First-principles data

Q: What does r²SCAN give for AgCu8 (I4/mmm) (+1.6% biaxial strain in the (001) plane)?
A: The volume is 12.2 A^3/atom.

Q: What does mBEEF give for Nb4MoC2N3 (P-6m2)?
A: The volume is 10.7 A^3/atom.

Q: What does r2SCAN+rVV10 give for TiZrGeSe6 (R3)?
A: The calculated E_g is 0.00 eV.

Q: What does r²SCAN give for RbGeP (R3m)?
A: The calculated density is 3.886 g/cm^3, the mean nearest-neighbour distance is 2.771 Å, the cell length a is 3.771 Å, the c-axis lattice parameter is 19.68 Å and the average of the 7 shortest interatomic distances from the Rb site is 3.520 Å.